First-principles data

Formula	Case	Theory	Remark	Initial-state ΔBE(Ga 1s) vs. the Ga mean in the defect-free film [eV]	Defect-induced initial-state shift in the Ga 1s binding energy of the same atom [eV]
underdense amorphous InGaZnO₄ of density 5.53 g/cm³	Ga atom (bonded to 4 O; 3.05 Å from the defect) at an O vacancy (charge +2; the missing O was bonded to 2 In and 1 Ga; nearest metals In at 2.4 Å, In at 2.5 Å, Ga at 2.9 Å, Ga at 3.0 Å and Zn at 3.1 Å)	r2SCAN	not checked against measurements; a learned potential made the glass; without the cell's charged background, about 0.2 eV higher per unit of positive charge; with the core hole its sign may differ	-0.01	0.04